Computed values

Mg3PdAg2 in P4/mmm | r2SCAN meta-GGA | width of the hyperbolic frequency range 0.00 eV | ⟨ε2^inter⟩ (800–2500 nm) 22
Y₃Pd₂Pt in P2₁/m, No. 11 | r2SCAN meta-GGA | elastic constant C44 38.5 GPa | elastic constant C55 30.3 GPa | elastic constant C66 42.4 GPa | elastic constant C15 3.5 GPa | elastic constant C25 1.1 GPa | elastic constant C35 1.6 GPa
Ni₆RuPt in P4/mmm, No. 123 | r2SCAN meta-GGA | mean net atomic charge of Ni from Bader analysis 0.13 e | mean net atomic charge of Ru from Bader analysis -0.06 e | mean net atomic charge of Pt from Bader analysis -0.70 e
TcOF4 in P63/m | r2SCAN+rVV10 shifted to the HSE06 gap | long-wavelength limit of the optical refractive index n∞ 1.72 | high-frequency relative permittivity 2.96 | refractive index at 589 nm 1.75 | long-wavelength refractive-index anisotropy 0.059 | birefringence at 589 nm 0.062 | Abbe number 32
SrNiPdAs2 in I4/mmm | r2SCAN meta-GGA | E_f -0.81 eV per atom
CuCoGeS4 in Imma | r2SCAN meta-GGA | average volume per atom 16.3 A^3/atom
Ba2FeInO5 in Cmc21 | r2SCAN+U | mean net atomic charge of Ba from Bader analysis 1.56 e | mean net atomic charge of Fe from Bader analysis 1.74 e | mean net atomic charge of In from Bader analysis 1.83 e | mean net atomic charge of O from Bader analysis -1.34 e
FeCoPt2 in P4/mmm | r2SCAN meta-GGA | nearest-neighbour Co–Pt distance 2.67 angstrom | nearest-neighbour Fe–Pt distance 2.67 angstrom
ScZr₂Zn in I4/mmm, No. 139 | r2SCAN meta-GGA | Zn quadrupolar coupling magnitude 6.58 MHz | highest Zn NQR frequency 1.97 MHz
Ba₄CaIr₃O₁₂ in C2/m, No. 12 | HSE06 hybrid DFT | highest Ir on-site moment magnitude within atom-centered spheres 0.90 μB | highest O on-site moment magnitude within atom-centered spheres 0.17 μB
KTl₃F₆ in P2₁/c, No. 14 | HSE06 hybrid DFT | computed Eg (direct) 4.30 eV | computed SOC-corrected band gap 4.26 eV | computed direct band gap with SOC 4.26 eV
ScPaSe₄ in C2/m, No. 12 | HSE06 hybrid DFT | computed Eg (direct) 1.96 eV | computed SOC-corrected band gap 1.82 eV | computed direct band gap with SOC 1.90 eV
CsTiBr3 in C2/m | r2SCAN+U+rVV10 shifted to the HSE06 gap | n(589 nm) nearly ⊥ bc 1.88 | principal refractive index at 589 nm (8° from b) 1.89 | RI at 589 nm (3° from the c axis) 2.06
La6NiAs2 in P-62m | r2SCAN+rVV10 | mean net atomic charge of La from Bader analysis 0.87 e | mean net atomic charge of Ni from Bader analysis -1.63 e | mean net atomic charge of As from Bader analysis -1.78 e
Na₂CdSiS₄ in I4̄, No. 82 | r2SCAN meta-GGA | energy separation ΔE to the next valence band 0.22 eV
RuAs₃ in P1̄, No. 2 | r2SCAN meta-GGA | average Bader volume of Ru 16.5 Å³ | average Bader volume of As 18.9 Å³
V4InSnC2 in P-6m2 | r2SCAN meta-GGA | occupation n_5s per Sn atom 1.4 | normalized first moment of the occupied Sn 5s projected density of states about EF -8.13 eV | occupation n_5p per Sn atom 2.8 | occupation n_2p per C atom 3.3 | normalized first moment of the occupied C 2p projected density of states about EF -4.56 eV
C₆H₈N₂O₂S₂ in P2₁/c, No. 14 | r2SCAN+rVV10 | occupation n_2p per C atom 2.7 | occupied C 2p band centre relative to the VBM -5.44 eV | occupation n_1s per H atom 0.6 | occupied H 1s band centre relative to the VBM -5.53 eV | occupation n_2p per O atom 4.8 | occupied O 2p band centre relative to the VBM -4.01 eV
Co₂FePdSe₆ in R3, No. 146 | r2SCAN + spin-orbit coupling | orbital moment per Fe atom (M ∥ c) 0.079 μB | orbital moment μL of Fe for spins parallel to the a axis 0.061 μB
Tl₂SnSeS in P2₁/m, No. 11 | r2SCAN + spin-orbit coupling | SOC-induced valence-band spin splitting 0.00 meV | valence-band spin-splitting coefficient α 0.00 eV Å | magnitude of the conduction-band spin splitting 0.00 meV | conduction-band spin-splitting coefficient α 0.00 eV Å
Rb₂PuO₂F₄ in C2/m, No. 12 | r2SCAN+U | nearest-neighbour Pu–O distance 1.76 angstrom | nearest-neighbour Pu–F distance 2.21 angstrom | nearest-neighbour Rb–F distance 2.86 angstrom
Cu2MgO4 in Cmcm | r2SCAN meta-GGA | occupation n_3d per Cu atom 8.9 | occupied Cu 3d band centre relative to the VBM -3.84 eV | occupation n_2p per O atom 5.1 | occupied O 2p band centre relative to the VBM -3.36 eV
KPN₂ in I4̄2d, No. 122 | r2SCAN meta-GGA | occupation n_3p per K atom 6.0 | occupied K 3p band centre relative to the VBM -13.51 eV | occupation n_3p per P atom 1.5 | occupied P 3p band centre relative to the VBM -7.44 eV | occupation n_2p per N atom 4.5 | occupied N 2p band centre relative to the VBM -3.46 eV
Ir3GaAl2 in P4/mmm | r2SCAN meta-GGA | Re εr at 633 nm wavelength 2.5 | imaginary part of the relative permittivity at 633 nm 15
CaCu₄Al₆ in P6̄m2, No. 187 | r2SCAN meta-GGA | occupation n_3d per Cu atom 9.7 | normalized first moment of the occupied Cu 3d projected density of states about EF -4.06 eV | occupation n_3p per Al atom 2.5 | normalized first moment of the occupied Al 3p projected density of states about EF -3.85 eV
Fe₅Cr(PO₄)₆ in R3, No. 146 | r2SCAN+U | bulk-to-shear modulus ratio 2.57 | longitudinal wave speed cL 8.24 km/s | shear-wave speed cs 4.17 km/s | average elastic wave velocity vm 4.67 km/s | characteristic Debye temperature Θ 611 K | minimum phonon thermal conductivity 1.8 W/(m K)
La₂ZnGa₁₀ in I4/mmm, No. 139 | r2SCAN meta-GGA | electronic DOS at the Fermi energy 0.26 per eV per atom
KLaGeS₄ in P2₁, No. 4 | r2SCAN+rVV10 | elastic constant C11 62.6 GPa | elastic constant C12 13.3 GPa | elastic constant C13 14.6 GPa | elastic constant C22 52.2 GPa | elastic constant C23 9.6 GPa | elastic constant C33 39.5 GPa
Pd₄Si in Cmmm, No. 65 | r2SCAN meta-GGA | average volume per atom 15.2 A^3/atom
Zr₂CS MAX phase | r2SCAN meta-GGA | Re εr at 633 nm wavelength 0.03 | imaginary part of the relative permittivity at 633 nm 11
NaBaMnCl₆ in C2, No. 5 | r2SCAN+U+rVV10 | Mn local moment 3.78 μB
C₁₈H₁₆IS₈ in P1̄, No. 2 | r2SCAN+rVV10 | mean net atomic charge of C from Bader analysis -0.15 e | mean net atomic charge of H from Bader analysis 0.07 e | mean net atomic charge of S from Bader analysis 0.29 e | mean net atomic charge of I from Bader analysis -0.71 e